{"formula": "LaYCu2O4", "sg": "#164", "xc": "DFT (PBEsol)", "calculated electronic band gap [eV]": 2.51}
{"formula": "Zr2AgIn", "sg": "#123", "xc": "WC", "enthalpy of formation [eV/atom]": -0.25}
{"formula": "RaInO6I", "sg": "#149", "xc": "DFT (PBEsol)", "mean atomic volume [A^3/atom]": 16.7}
{"formula": "CaSiF6", "sg": "Fm-3m", "xc": "SevenNet-0 (machine-learned potential)", "bulk modulus [GPa]": 61}
{"formula": "Cs3SO4F", "sg": "#215", "xc": "SevenNet-l3i5 (machine-learned potential)", "remark": "without LO-TO splitting", "maximum zone-center phonon frequency (no LO-TO splitting) [cm-1]": 1015}
{"formula": "MoPd4", "sg": "#166", "case": "+1.5% biaxial strain in the (0001) plane", "xc": "r2SCAN meta-GGA", "unit-cell parameter a [Å]": 2.805, "unit-cell parameter c [Å]": 33.61, "density [g cm⁻³]": 11.35, "average nearest-neighbor distance ⟨d_NN⟩ [Å]": 2.749, "shortest Mo–neighbor distance in the first coordination shell [Å]": 2.721, "longest Mo bond length in the first coordination shell [Å]": 2.805}
{"formula": "CdAl2S4", "sg": "#166", "xc": "r²SCAN+D3(BJ)", "enthalpy of formation [eV/atom]": -1.14}
{"formula": "CoCu5", "sg": "Cmmm", "case": "on the lattice of PdCu5", "xc": "AM05", "magnetization M [μB per atom]": 0.22}